Li<sub>2</sub>FCl (P4/mmm, No. 123) by DFT (LDA) -> volume 12 Å³ per atom
Cu<sub>2</sub>CdTiS<sub>4</sub> (copper cadmium titanium sulfide) (I-42m, No. 121), -2.25% biaxial strain in (110), no Poisson relaxation by DFT-PBEsol -> energy relative to the unstrained cell 11.73 meV/atom, mean in-plane stress, positive in tension -4.485 GPa
CoCuInSb (Pmn21), +1.2% biaxial strain in the (001) plane by PET-OMat-S (machine-learned potential) -> energy relative to the unstrained cell 1.578 meV/atom, mean in-plane stress, positive in tension 1.138 GPa
W2S3Se (P3m1), +3% uniaxial strain along [11-20] by DFT (LDA) -> calculated band gap 0.7 eV